| Formula | Symmetry | Case | Theory | Result |
|---|---|---|---|---|
| W2Si | Fddd | Ga substituting for Si, 1 in 12 | r2SCAN | density of states within about 0.4 eV of the Fermi level 0.465 states/eV per atom |
| HfSi₂O₆ | C2/c | - | HSE06 | calculated widest gap near the Fermi level 7.449 eV; calculated gap between filled and empty levels 7.449 eV |
| Li₂MnBr₅ | Cm | Ge_Mn defect, 1 in 4 | PET-OMat-S (machine-learned potential) | substitution energy 1.10 eV |
| Pt₃Pd | P6₃/mmc | (0001) surface plane, 7.0 Å film | r2SCAN+SOC | density of states within about 0.2 eV of the Fermi level 1.642 states/eV per atom |